Computed values

According to r2SCAN+rVV10, rock-salt CrN (remark: not the ground state) has a net moment of 1.46 μB per atom.
At the WC level, Hf₃WO₈ (Pmmm) (+1% biaxial strain in the (001) plane) (remark: doubtful: the average over energy may be far from the value at the Fermi level itself, and can even change the other way) shows a density of states within about 0.4 eV of the Fermi level of 0.400 states/eV per atom.
At the PBE level, Mo3CrN4 (P-6m2) (-1.6% biaxial strain in the (0001) plane) shows a volume of 9.4 Å³ per atom.
At the PBE level, HfZr₂Nb₂N₅ (R3m) (-0.5% uniaxial strain along [0001]) shows a volume of 11.5 Å³ per atom.
According to HSE06, rock-salt CdTe has a theoretical band gap of 0.00 eV. As measured, CdTe (zinc blende, F-43m) has a band gap of 1.5 eV.
At the HSE06 level, TaVS₅ (I4mm) shows a theoretical band gap of 0.00 eV.
According to PBEsol, MgZn₂O₃ (P3m1) (-3% uniaxial strain along [1-100]) has a lattice constant a of 3.195 Å, a lattice constant c of 15.62 Å, a density of 4.780 g/cm³, a mean distance to the nearest neighbour of 1.966 Å, a shortest distance from Mg to its first shell of neighbours of 1.953 Å and a longest distance from Mg to its first shell of neighbours of 1.981 Å.
According to PET-OMat-S+D3(BJ) (machine-learned potential), beta-NbPO₅ (Pnma) (+1% uniaxial strain along [100]) has an energy relative to the unstrained cell of 0.762 meV/atom and a uniaxial stress, positive in tension of 1.648 GPa.
According to PBEsol, GaAlPSb (R3m) has a theoretical band gap of 0.31 eV.
At the PBE level, CaCO3 (Ama2) (at 5 GPa) shows a longest distance from O to its first shell of neighbours of 1.297 Å and a change in volume of -8.326 %.
At the PBEsol level, TaSbS5 (I4mm) (remark: doubtful: it includes the strain energy of another functional's geometry) shows an energy of formation of -0.15 eV per atom.
According to r2SCAN, Sc2GaN3 (Pm) (on the lattice of In2GaN3) has a theoretical band gap of 2.62 eV.
At the PBEsol level, InVCSn (P3m1) (at 1 GPa) shows a density of states within about 0.2 eV of the Fermi level of 0.649 states/eV per atom, a spin polarisation near the Fermi level of 28.74 % and a largest spin moment on one atom of 0.367 μB.
According to GFN1-xTB (tight binding), InGaN2 (P-4m2) (remark: without LO-TO splitting) has a top optical phonon of 437 cm⁻¹.
According to PBEsol, GaAlBi₂ (P3m1) has a density of 6.715 g/cm³, a mean distance to the nearest neighbour of 2.741 Å, a lattice constant a of 4.469 Å, a lattice constant c of 7.357 Å and a mean distance from the Bi site to its 4 nearest neighbours of 2.744 Å.
According to PBE, Ti₃Mo₃Al₂C₄ (P3m1) has a volume of 12.5 Å³ per atom.